Calculated properties

clean W(110) surface, surface W atom (bonded to 10 W, and to As of the adsorbate; 0.1 Å above the adsorbate-free surface's top heavy atom) beside reacted AsH3 (split into As (on W) and 3 × H (on W)), coverage 0.88 per nm²
functional: PBEsol ΔSCF on r2SCAN+rVV10 geometries
remark: its lab check passed, but had no case like this; other products may be lower
core-level W 4f7/2 binding energy (from the Fermi level, calibrated to one measured line): 31.26 eV
core-level W 4f7/2 binding-energy shift (relative to the substrate's own line): -0.13 eV